First-principles data

[r2SCAN+rVV10] α-cristobalite SiO2(101) with 4.9 single silanols per nm², etch step (*O)3Si(OH) + COF2(g) → (*O)3SiF + COF(OH)(g) (COF2 replacing OH), 1.63 nm² cell: length of the newly formed Si-F bond in the product = 1.57 Å
[r2SCAN+rVV10] dimer-reconstructed Si(100)-(2×1) surface with each dimer atom capped by one H, etch step (*Ge)(*Si)(*SiH)SiF + HF(g) + H2O(g) → (*Si)(*SiH)SiF2 + *GeH + H2O(g) (HF breaking the Si-Ge back bond, with H2O as the proton's relay; Ge in place of one of the site's Si neighbours), 1.18 nm² supercell: length of the newly formed Si-F bond in the product = 1.60 Å, length of the newly formed Ge-H bond in the product = 1.54 Å
[r2SCAN+rVV10] β-Si3N4(0001) surface with 6.0 NH2 and 6.0 NH groups per nm², etch step (*N)2(*NH)SiF + ClF3(g) → (*N)2SiF2 + *NH(ClF2) (ClF3 breaking the Si-N back bond (to *NH)), 1.50 nm² supercell: length of the newly formed Si-F bond in the product = 1.66 Å, length of the newly formed N-Cl bond in the product = 1.68 Å